Calculated properties

Sr$_4$SiAs$_4$ (P$\bar{4}$3n); r2SCAN+rVV10; cell volume per atom: 28.5 Å³ per atom
quadruple perovskite CaCu$_3$Fe$_4$O$_{12}$ (Im$\bar{3}$); r2SCAN+U; V$_{zz}$ at the Ca nucleus: -0.30 ×10²¹ V/m²; (V$_{xx}$ − V$_{yy}$)/V$_{zz}$ at the Ca site: 0.00; magnitude of e²qQ/h at the Ca site: 0.300 MHz; highest nuclear quadrupole resonance frequency of calcium: 0.064 MHz; V$_{zz}$ at the Cu nucleus: -13.0 ×10²¹ V/m²; (V$_{xx}$ − V$_{yy}$)/V$_{zz}$ at the Cu site: 0.19
Y$_4$PdAl (F$\bar{4}$3m); r2SCAN; optical absorption per unit volume of a small spherical particle in water between 400 and 700 nm: 19 μm²/μm³; optical absorption per unit volume of a small spherical particle in water between 700 and 1350 nm: 5.6 μm²/μm³
AcAgMgTe3 (P21/m); r2SCAN+rVV10; VBM-referenced center of mass of the occupied Te 5s partial DOS: -10.69 eV; 5p orbital population per Te atom (occupied states): 4.8; VBM-referenced center of mass of the occupied Te 5p partial DOS: -2.19 eV
Ca2PaH8 (Immm); r2SCAN; 6d orbital population per Pa atom (occupied states): 3.0; normalized first moment of the occupied Pa 6d projected density of states about E$_F$: -4.67 eV; 5f orbital population per Pa atom (occupied states): 1.7; normalized first moment of the occupied Pa 5f projected density of states about E$_F$: -1.61 eV; 1s orbital population per H atom (occupied states): 1.3; normalized first moment of the occupied H 1s projected density of states about E$_F$: -4.43 eV
MoNi$_2$Pd$_5$ (Pbam); r2SCAN; density of states at the Fermi energy: 0.76 per eV per atom
Y$_4$Al$_3$Sn (Pmm2); r2SCAN; E$_f$: -0.59 eV atom⁻¹
NbAu2 (I4/mmm); r2SCAN; shear modulus: 48.7 GPa; Young's modulus of elasticity: 133 GPa; Poisson coefficient: 0.37; ρ$_{calc}$: 15.4 g cm⁻³; bulk modulus: 171 GPa; elastic anisotropy (universal index): 0.40
C$_{10}$H$_6$AgNO$_2$ (C2/c); r2SCAN+rVV10; second-order elastic constant C$_{46}$: -8.6 GPa
CoNi$_3$Rh$_3$ (P6$_3$/m); r2SCAN; average Bader volume of Co: 10.2 Å^3; average Bader volume of Ni: 10.6 Å^3; average Bader volume of Rh: 14.5 Å^3
TiTaNi$_4$ (P4/mmm); r2SCAN; 3d orbital population per Ti atom (occupied states): 2.9; normalized first moment of the occupied Ti 3d projected density of states about E$_F$: -2.08 eV; 5d orbital population per Ta atom (occupied states): 4.1; normalized first moment of the occupied Ta 5d projected density of states about E$_F$: -3.15 eV; 3d orbital population per Ni atom (occupied states): 8.8; normalized first moment of the occupied Ni 3d projected density of states about E$_F$: -1.96 eV
BaIrIn5 (P4/mmm); r2SCAN; nearest-neighbour bond length d(Ir–In): 2.81 Å; nearest-neighbour bond length d(Ba–In): 3.40 Å
Ti$_2$NbGe$_6$ (C222); r2SCAN; average Bader charge of Ti: 1.28 e; average Bader charge of Nb: 0.93 e; average Bader charge of Ge: -0.58 e
monoclinic AgBe2Cl6 (C2/c, #15); r2SCAN; nearest-neighbour bond length d(Be–Cl): 1.99 Å; nearest-neighbour bond length d(Ag–Cl): 2.52 Å
Rb$_2$NaTi$_3$F$_{12}$ (P2$_1$/m); r2SCAN+U; E$_f$: -3.54 eV atom⁻¹
NiPd$_2$As$_4$ (C2/m); r2SCAN; 3d orbital population per Ni atom (occupied states): 8.8; normalized first moment of the occupied Ni 3d projected density of states about E$_F$: -2.72 eV; 4d orbital population per Pd atom (occupied states): 9.1; normalized first moment of the occupied Pd 4d projected density of states about E$_F$: -3.89 eV; 4s orbital population per As atom (occupied states): 1.7; normalized first moment of the occupied As 4s projected density of states about E$_F$: -11.35 eV